DFT results

1. MgSc2SnN4 [Pmm2, #25], neutral missing Sn atom, periodic cell with 32 atoms: r2SCAN+D3(BJ)-ATM (remark: doubtful: the moment doesn't fit the electron count, so bands are partly filled on this k-mesh) computed largest spacing between adjacent energy levels near the Fermi level 1.405 eV, computed highest occupied to lowest unoccupied eigenvalue gap 0.000 eV